Calculated properties

Crystal & System & Method & Remark & Result \\
\hline
4H-SiC (P63mc) doped with antimony to 1.0×10²¹ cm⁻³ (2.08% of the silicon sites) & neutral dopant in a periodic supercell, hexagonal site with 4 C neighbors, undoped r2SCAN lattice parameters, 3m site symmetry, without SOC & HSE06 on r²SCAN geometries & not checked against measurements; another form is close in energy, and other methods may prefer it & impurity scattering potential for electrons (rms matrix element times cell volume) at q = 1.18 Å⁻¹ and 0.00 eV from the conduction band edge 15 eV Å³ \\
InGaZnO4 (space group R3m) doped with 1.4×10²¹ cm⁻³ W on 11.1% of the Ga sites & Ga/Zn layer-ordered crystal, periodic neutral dopants on C_s sites, pristine r2SCAN cell, no SOC & r²SCAN & not checked against measurements; another form is close in energy, and other methods may prefer it & impurity scattering potential for electrons (rms matrix element times cell volume) at q = 0.73 Å⁻¹ and 1.51 eV from the conduction band edge 57 eV Å³ \\